amorphous ternary oxide containing indium and zinc in a mole ratio of 1 to 2, Zn atom (bonded to 4 O at 1.94 to 2.05 Å), no defects, quench #4 / LAK on r²SCAN geometries (remark: such values missed their lab check; a learned potential made the glass) / quadrupole coupling C_Q of ⁶⁷Zn: 13.3 MHz
amorphous ternary oxide containing gallium and zinc in a mole ratio of 1 to 1, Zn atom (bonded to 4 O at 1.88 to 2.11 Å), no defects, quench #5 / r²SCAN with semicore states (remark: such values missed their lab check; a learned potential made the glass) / quadrupole coupling C_Q of ⁶⁷Zn: 22.4 MHz
amorphous Ga-Zn oxide (Ga:Zn = 1:5), Zn atom (bonded to 4 O; 2.60 Å from the defect) at interstitial H (charge +1; as a hydroxyl; nearest metals Zn at 2.4 Å, Ga at 2.5 Å, Zn at 2.6 Å, Zn at 2.6 Å and Zn at 2.8 Å) / LAK on r²SCAN geometries (remark: such values missed their lab check; a learned potential made the glass; includes a lasting rearrangement of the glass) / quadrupole coupling C_Q of ⁶⁷Zn: 37.1 MHz
amorphous ternary oxide containing indium and zinc in a mole ratio of 1 to 3, Zn atom (bonded to 4 O; 3.99 Å from the defect) (the higher in coupling of 2 such) at an O vacancy with one H 3.0 Å away (charge -1; as H on metal; the missing O was bonded to 1 In and 3 Zn; the metals nearest to the vacant site are Zn at 1.4 Å, Zn at 1.5 Å, In at 2.1 Å, Zn at 2.5 Å and Zn at 3.2 Å) / LAK on r²SCAN geometries (remark: such values missed their lab check; a learned potential made the glass; it may ionize in a larger cell; metals trap two of the electrons, and in HSE06 such forms are almost never as stable as charge +1) / quadrupole coupling C_Q of ⁶⁷Zn: 29.2 MHz
amorphous ternary oxide containing indium and zinc in a mole ratio of 1 to 5, Zn atom (neighbours O at 1.90, 1.94 and 2.01 Å; H at 1.80 Å; nearest metal Zn at 2.83 Å; 1.8 Å from the defect) at an O vacancy holding one H (charge +1; as H on metal; the missing O was bonded to 1 In and 3 Zn; nearest metals In at 2.0 Å, Zn at 2.1 Å, Zn at 2.3 Å, Zn at 3.1 Å and Zn at 3.2 Å) / HSE06 on r²SCAN geometries (remark: such values missed their lab check; a learned potential made the glass) / quadrupole coupling C_Q of ⁶⁷Zn: -24.2 MHz / field-gradient asymmetry η: 0.44
amorphous Ga-Zn oxide (Ga:Zn = 1:2), Zn atom (bonded to 4 O; 3.93 Å from the defect) at an O vacancy holding one H (charge +1; as H on metal; the missing O was bonded to 1 Ga and 2 Zn; nearest metals Ga at 1.7 Å, Zn at 1.9 Å, Zn at 3.3 Å, Zn at 3.3 Å and Ga at 3.3 Å) / HSE06 on r²SCAN geometries (remark: such values missed their lab check; a learned potential made the glass) / quadrupole coupling C_Q of ⁶⁷Zn: 20.0 MHz